Simulation summary

We ran binary-encounter-Bethe (BEB) theory on Hartree-Fock orbitals with an ωB97M-V threshold on gaseous Mn(OH)(CO)3 (name: tricarbonyl(hydroxo)manganese) (remark: not checked against measurements; its ionization threshold is unsure; Hartree-Fock's electronic state may differ from DFT's) and found that its peak value of the total electron ionisation cross-section Q_ion is 12.2 Å² and its peak position of the electron-impact ionization cross section is 104 eV.
When the vapor-phase conversion of NbCl5 to Nb(N(CH3)2)Cl4 by protonolysis with HN(CH3)2 (byproduct HCl) is calculated with ωB97X-D3(BJ), the reaction entropy change ΔS at 298 K and a pressure of 1 bar is -7.4 J/(mol K) and the zero-point vibrational energy contribution to the heat of reaction is -12.8 kJ mol⁻¹.
We ran ωB97M-V//ωB97X-D3(BJ) on the gas-phase dissociative electron attachment e⁻ + SiHF2Cl → SiF2Cl⁻ + H (remark: not checked against measurements) and found that its thermochemical onset at 0 K is 1.39 eV.
When gaseous BHF2 (name: difluoroborane) is calculated with binary-encounter-Bethe (BEB) theory on Hartree-Fock orbitals with an ωB97M-V threshold (remark: not checked against measurements), the total electron impact ionisation cross-section at 15 eV is 0.0369 Å², the total electron impact ionisation cross-section at 20 eV is 0.350 Å², the total electron impact ionisation cross-section at 30 eV is 1.51 Å², the total electron impact ionisation cross-section at 50 eV is 2.83 Å², the total electron impact ionisation cross-section at 70 eV is 3.41 Å² and the total electron impact ionisation cross-section at 100 eV is 3.67 Å².
When sulfur vacancy in free-standing single-layer GaS is calculated with r2SCAN+rVV10 (remark: such values missed their lab check), the (2+/+) charge transition level above the VBM is -0.47 eV, the (2+/+) charge transition level below the CBM is 3.27 eV, the ε(+2/+1) vs. vacuum is -6.96 eV, the (+/0) charge transition level above the VBM is 0.12 eV, the (+/0) charge transition level below the CBM is 2.68 eV and the ε(+1/0) vs. vacuum is -6.37 eV.
We ran scalar-relativistic r2SCAN on the isolated neutral Fe–Mo diatomic system (lowest state found, head-on (180° c.m. scattering), c.m. energies) (remark: not checked against measurements) and found that its minimum approach distance at an energy of 1 eV is 1.625 angstrom, its minimum approach distance at an energy of 3 eV is 1.524 angstrom, its minimum approach distance at an energy of 10 eV is 1.378 angstrom, its minimum approach distance at an energy of 30 eV is 1.210 angstrom, its minimum approach distance at an energy of 100 eV is 0.994 angstrom and its minimum approach distance at an energy of 300 eV is 0.795 angstrom.
When (111) cleavage through a layer of substitutional Pb on Al sites in cubic aluminum (Fm-3m) (Pb coverage 3.63 atoms nm⁻² or 1 per 4 primitive 1×1 cells, no net cell charge, cleavage through a 2.30 Å interlayer gap) is calculated with r2SCAN+rVV10 on r2SCAN geometries (remark: not checked against measurements), the relaxed cleavage energy (sum over both faces) is 1.003 J m-2.
We ran HSE06 (partly with r2SCAN force constants) + T-matrix and Boltzmann transport on a H_C center in cubic carbon (Fd-3m) (neutral defect with 1 unpaired electron, hydrogen relaxed off-center) (remark: the same calculation in r2SCAN missed its lab check; leaves out scattering by the defect's spin or reorientation; from a small supercell, whose images affect the defect strongly) and found that its critical defect concentration for a 10% drop in κL at 300 K is 2e+18 per cm³ and its critical defect concentration for a 50% drop in κL at 300 K is 2.7e+19 per cm³.
We ran rev-vdW-DF2 on the CCCCC adsorbate on Mo(321) (remark: this method missed its lab check) and found that its energy of formation from CH4(g) and H2(g) is 5.31 eV.
We ran r2SCAN+rVV10//rev-vdW-DF2 on cyclo[CCHCHCHCH]* on Si-terminated NbSi2(10-12) (remark: the same calculation in rev-vdW-DF2 missed its lab check; the surface itself rearranges) and found that its energy of formation from CH4(g) and H2(g) is 5.62 eV.
When titanium-doped Hf0.5Zr0.5O2, monoclinic P21/c polymorph, 25% cation-site doping (σ = 0, single SQS configuration, Hf12Zr12Ti8O64) is calculated with LDA (remark: not checked against measurements), the pseudocubic lattice parameter, shortest axis is 4.985 angstrom, the intermediate pseudo-cubic cell parameter is 5.088 angstrom and the maximum pseudocubic lattice parameter is 5.175 angstrom.
We ran ωB97M-V/SMD//B3LYP-D4 with no outer waters on aqueous [Ru(C2O4)2(H2O)2]⁻ (octahedral, doublet, ligand bound by 4 carboxyl O; ligand, in any protonation state: oxalate) and found that its Ru IAO atomic charge is 1.36 e, its mean intrinsic atomic orbital charge per oxalate ligand is -1.38 e, its average H2O ligand charge (IAO) is 0.20 e, its charge of the most positive hydrogen atom in the intrinsic atomic orbital basis is 0.447 e and its spin population on Ru is 0.94.
We ran PBEsol on r2SCAN+rVV10 geometries on TiO2 in the rutile structure with Ti partially replaced by Be and Sb (1 and 2, respectively, in 8 formula units) (lowest-energy configuration in the search, zero-stress geometry, symmetry P1, a ≤ b along the parent rutile axes) (remark: not checked against measurements; the rutile cell is partly reconstructed) and found that its site-averaged aa component of the Be Born effective charge tensor is 2.30 e, its average Born effective charge of Be along the b axis is 1.76 e, its mean Be Born charge Z* parallel to the c axis is 2.60 e, its site-averaged aa component of the Sb Born effective charge tensor is 5.51 e, its average Born effective charge of Sb along the b axis is 5.91 e and its mean Sb Born charge Z* parallel to the c axis is 4.80 e.
We ran DD-PBE0 on HSE06 geometries on a vacancy of O next to a vacancy of O in alpha-quartz SiO2 (P3221) (charge +1, spin 1/2, about C1 symmetry, nucleus: Si with 2 O at 1.64 Å and 1 Si at 2.41 Å, with the most spin) (remark: this charge is never the stable one) and found that its N↑ − N↓ in the atom's Voronoi cell is 0.662 electrons.
We ran LDA on wurtzite-structure Al0.75Sc0.25N with 8.33% of its cation sites occupied by B ((0001) layer biaxially strained by -3%, one Al32Sc12B4N48 quasirandom cell, no configurational averaging) (remark: not checked against measurements) and found that its static dielectric constant perpendicular to c at fixed strain is 10.82 and its κ33 (static, fixed strain) is 11.68.
When the gas-phase ion-pair formation e⁻ + W(NtBu) → W⁻ + NtBu⁺ (rearranged) + e⁻ is calculated with CCSD(T)//ωB97X-D3(BJ) (remark: not checked against measurements; some of this molecule's thresholds have a large triples correction), the thermochemical onset at 0 K is 10.62 eV.
When C-for-N substitution at the (21-30) 180° domain wall of wurtzite-structure AlN (an IDB* broken by a kink at every 2.5 cells, which steps forward by shifting these kinks along, carrying one defect of charge -1 on every 123 Å² of wall) is calculated with r2SCAN+rVV10 (remark: not checked against measurements), the activation energy for motion of an equal area of pristine domain wall is 1.518 eV.
When interstitial chlorine in amorphous indium zinc oxide (In:Zn = 1:3) (at a site where it rests at charge -1 as a chloride ion, with Cl bonded to Zn at 2.40 Å, Zn at 2.40 Å, Zn at 2.41 Å, Zn at 2.61 Å, Fermi level at the conduction band minimum, against ½Cl2) is calculated with DD-PBE0 (remark: a learned potential made the glass; not checked against measurements; one site in one model), the E_f (q = -1) is -0.51 eV.
We ran ωB97M-V//ωB97X-D3(BJ) on the product complex of the gas-phase oxygen transfer Ir(EtCp) + N2O → IrO(EtCp) + N2 (triplet multiplicity) (remark: not checked against measurements; strong spin-orbit coupling is left out) and found that its H − H(separated reactants) at 298 K is -356.7 kJ mol⁻¹.
When single Ga atom on free-standing monolayer 1H-WSe2 with a V_WSe6 vacancy complex (one W and its six Se neighbours missing) (adsorbed state, 74-atom supercell of the sheet) is calculated with HSE06+rVV10 on r2SCAN+rVV10 geometries (remark: the spin state depends on the k-mesh), the top filled electronic level, measured from the vacuum level on the side where the atom sits is -5.50 eV and the absolute LUMO level on the vacuum scale, atom side is -5.04 eV.
We ran r2SCAN+rVV10 on a single Cu adatom on H-terminated Si(110) (one H per surface Si atom) (unreacted with the surface) (remark: this method missed its lab check) and found that its binding energy relative to the free atom (positive = bound) is 1.79 eV.
We ran HSE06 on r2SCAN geometries on an O atom (bonded to 1 In, 1 Ga and 2 Zn; 3.85 Å from the defect) at an O vacancy holding one H (charge +1; as H on metal; the missing O was bonded to 1 In, 1 Ga and 2 Zn; nearest metals Ga at 1.9 Å, In at 2.2 Å, Zn at 2.3 Å, Zn at 2.5 Å and Zn at 3.6 Å) in InGaZnO4 (amorphous, quench rate = 270 K/ps) (remark: such values missed their lab check; a learned potential made the glass; includes a lasting rearrangement of the glass) and found that its NQCC C_Q for ¹⁷O is -2.69 MHz.
We ran optB86b-vdW on r2SCAN geometries on tungsten diffusion via vacancies in cubic nickel monoaluminide (Pm-3m) (at a Ni lattice site with a paired Ni vacancy, rich limits bounded by the pure elements or by spontaneously forming vacancies, no competing compounds included) (remark: the same calculation in r2SCAN missed its lab check; an upper bound; diffusion in real samples may be far faster) and found that its activation energy of diffusion with equilibrium vacancies, Ni-rich is 3.57 eV and its activation energy of diffusion with equilibrium vacancies, Al-rich is 2.51 eV.
We ran r2SCAN on HSE06 geometries on Ti on Hf's site in monoclinic HfO2 (P21/c) (charge -1, spin 1/2, about C1 symmetry, nucleus: Hf with 7 O at 2.05 to 2.26 Å, 3.4 Å from the atom with the most spin) and found that its N↑ − N↓ in the atom's Voronoi cell is 0.004 electrons.
When the reaction BuPO3H2 → C4H10O3P* + H* (by C-H scission; BuPO3H2 = butylphosphonic acid) on pristine Pt(111) (at a gas pressure of 10 Pa, in a 1.07 nm² simulation cell) is calculated with transition-state theory on optB88-vdW//r2SCAN+rVV10 (remark: r2SCAN+rVV10 missed its lab check on sticking probabilities; its electronic state is in doubt; with estimated vibrations), the log10 of the forward rate constant from the adsorbed state (s⁻¹) at 250 °C is 2.9.
We ran r2SCAN+rVV10 on wurtzite-type GaN with lithium substituted on 12.5% and niobium on 12.5% of the cation sites (fully relaxed, single Ga36Li6Nb6N48 SQS, single domain) (remark: not checked against measurements; the gap is narrow, which makes responses unsure; functionals disagree widely) and found that its stress-form piezoelectric constant (e33) is -0.10 C/m².
When an O atom (bonded to 2 In and 1 Ga; 3.99 Å from the defect) at an O vacancy (charge +2; the missing O was bonded to 4 In; nearest metals In at 2.1 Å, In at 2.2 Å, In at 2.6 Å, In at 2.9 Å and In at 3.5 Å) in amorphous InGaZnO_x (In/Ga/Zn molar ratio 2/1/1) is calculated with LAK on r2SCAN geometries (remark: such values missed their lab check; a learned potential made the glass), the NQCC C_Q for ¹⁷O is 3.14 MHz.
We ran PBEsol on r2SCAN+rVV10 geometries on Ca-for-Al substitution at the (10-10) 180° domain wall of wurtzite-structure AlN (zigzag IDB* wall, defect charge q = -1, A_wall = 185 Å² per defect) (remark: not checked against measurements; uncorrected for its images' field, which can attract the wall) and found that its E_bind (defect–wall, positive when attractive) is 0.156 eV and its absolute difference in defect energy between the two domains is 0.000 eV.
We ran r2SCAN on an O atom (bonded to 3 In at 2.08 to 2.10 Å) in amorphous In-Ga-Zn oxide (In:Ga:Zn = 3:1:2) (defect-free, quenched sample 4) (remark: such values missed their lab check; a learned potential made the glass) and found that its NQCC C_Q for ¹⁷O is 5.01 MHz and its EFG asymmetry parameter η is 0.54.
When Si2H6 adsorbed on hydroxylated wurtzite ZnO(10-10), with 3.0 terminal OH, 3.0 bridging OH and 3.0 H2O per nm² (coverage 0.75 per nm², intact) is calculated with RPBE-D3//r2SCAN+rVV10 (remark: not checked against measurements), the ΔE_ads (negative means binding) is -0.48 eV.
When hexagonal intermetallic LaPd2In (P63/mmc) (cell and coordinates from the r²SCAN meta-GGA) is calculated with HSE06, the a-axis ρ₀λ figure of merit in the constant-mean-free-path approximation is 11.6 ×10⁻¹⁶ Ω m², the (ρ₀λ)_c, constant mean free path is 22.6 ×10⁻¹⁶ Ω m² and the ratio λ/⟨σ⟩ of mean free path to direction-averaged conductivity (constant λ) is 13.9 ×10⁻¹⁶ Ω m².
When GaAs (F-43m) with Be on 1.56% of the Ga sites (3.4×10²⁰ cm⁻³) (periodic array of neutral dopants, at the undoped r2SCAN lattice, no spin-orbit coupling) is calculated with TASK on r2SCAN geometries (remark: not checked against measurements), the conduction band energy at the L point with respect to the CBM in the pristine host is 0.338 eV and the shift of the L-point conduction band valley relative to EC after doping is -0.011 eV.